DFT results

RuCp2 adsorbed on bare GaAs(110) (coverage 0.74 per nm², intact) was studied in r2SCAN+rVV10, where its shortest bond length between an C atom of the adsorbate and an Ga atom of the surface equals 2.63 angstrom, its largest adsorption-induced change in Ru-C bond length equals -0.016 angstrom and its largest change in C-C bond length on adsorption equals 0.014 angstrom.
Within r2SCAN+rVV10, SiMe4 adsorbed on fluorinated β-Ga2O3(010), with 2.9 terminal F and 8.7 bridging F per nm² (undissociated, 0.73 molecules/nm²) (remark: the surface is metastable, as it has a lower form; a bond of the surface opens) is found to have a shortest bond length between an C atom of the adsorbate and an Ga atom of the surface of 2.14 angstrom and a largest adsorption-induced change in Si-C bond length of 0.090 angstrom.
Within r2SCAN+rVV10, adsorbed C2H4 on amorphous InGaZnO4 at an OH coverage of 6.9 groups per nm² (undissociated, 0.86 molecules/nm²) (remark: one small patch, and a learned potential made the glass; the surface is metastable, as it has a lower form; a bond of the surface opens) is found to have a shortest bond length between an C atom of the adsorbate and an Ga atom of the surface of 1.97 angstrom, a shortest bond length between an C atom of the adsorbate and an O atom of the surface of 1.44 angstrom, a largest change in C-C bond length on adsorption of 0.202 angstrom and a largest adsorption-induced change in C-H bond length of 0.011 angstrom.